- Al(Me-amd)Cl2 adsorbed on Al/Cu-terminated θ-CuAl2(101), Me-amd: N,N'-dimethylacetamidinate: rev-vdW-DF2 (remark: this method missed its lab check; some starts fell apart, so it may be short-lived) surface binding energy of the adsorbate, E_b (negative if bound) -1.53 eV, reaction energy of formation from solid aluminum and the gases CH4, NH3, HCl and H2 -0.58 eV
- W(NtBu)2(NMe2)2 adsorbed on bare GaN(10-10), undissociated, 0.55 molecules/nm²: rev-vdW-DF2//r2SCAN+rVV10 (remark: not checked against measurements) adsorption energy, negative when adsorption is favourable -3.52 eV
- NH2/InAs(110) adsorption system with a bare substrate, undissociated, 0.64 molecules/nm²: rev-vdW-DF2//r2SCAN+rVV10 (remark: the same calculation in r2SCAN+rVV10 missed its lab check) adsorption energy, negative when adsorption is favourable -1.60 eV
- CH3 adsorbed on Ru(0001) precovered with 2,3-dimethylbutadiene at 1.3 molecules per nm², 1.59 nm² cell, dmbd: 2,3-dimethylbutadiene: rev-vdW-DF2 (remark: this method missed its lab check on clean surfaces) surface binding energy of the adsorbate, E_b (negative if bound) -2.34 eV
- Rh(Me-amd)(CO)2 adsorbed on Rh(111) precovered with 7.6 CO per nm², 1.57 nm² cell, Me-amd: N,N'-dimethylacetamidinate: rev-vdW-DF2 (remark: this method missed its lab check on clean surfaces) surface binding energy of the adsorbate, E_b (negative if bound) -2.63 eV
- MeOH adsorbed on Si(111), with one F on each top Si atom, undissociated, 0.87 molecules/nm²: r2SCAN+rVV10 (remark: not checked against measurements; an idealized termination) adsorption energy, negative when adsorption is favourable -0.39 eV
- AlH(CH3)2 adsorbed on Al/Sc-terminated Al3Sc(111) precovered with 5.2 I per nm², 1.16 nm² cell: RPBE//rev-vdW-DF2 (remark: the same calculation in rev-vdW-DF2 missed its lab check on clean surfaces; an adsorbed state may be short-lived) surface binding energy of the adsorbate, E_b (negative if bound) -0.20 eV
- Si2Cl6 adsorbed on amorphous HfO2 (F: 6.7 nm⁻²), undissociated, 0.84 molecules/nm²: rev-vdW-DF2//r2SCAN+rVV10 (remark: not checked against measurements; one small patch, and a learned potential made the glass; the surface is metastable, as it has a lower form; at best metastable, as a reacted form is lower in r2SCAN+rVV10) adsorption energy, negative when adsorption is favourable -0.79 eV
- HNMe2 adsorbed on β-Si3N4(10-10) with 4.5 NH2 and 4.5 NH per nm², coverage 0.76 per nm², intact: ωB97M-V//r2SCAN+rVV10 (remark: not checked against measurements) adsorption energy, negative when adsorption is favourable -0.60 eV
- SiH3Cl on NbSi2(10-12) with Si termination and an I precoverage of 5.2 per nm², simulation cell of 1.53 nm² in the surface plane: RPBE//rev-vdW-DF2 (remark: the same calculation in rev-vdW-DF2 missed its lab check on clean surfaces) surface binding energy of the adsorbate, E_b (negative if bound) 0.29 eV
- SiH3(NiPr2) adsorbate on a bare hexagonal La2O3(0001) slab, undissociated, 0.83 molecules/nm²: ωB97M-V//r2SCAN+rVV10 (remark: not checked against measurements) adsorption energy, negative when adsorption is favourable -1.17 eV
- CH4 adsorbed on Ni-terminated δ-Ni2Si(100) (axes b < a < c) precovered with 7.6 CH3 per nm², 1.05 nm² cell: RPBE//rev-vdW-DF2 (remark: the same calculation in rev-vdW-DF2 missed its lab check on clean surfaces; the search may have missed a lower arrangement of the layer) surface binding energy of the adsorbate, E_b (negative if bound) 0.04 eV, adsorption energy penalty vs. the clean surface (positive = weaker binding) -0.04 eV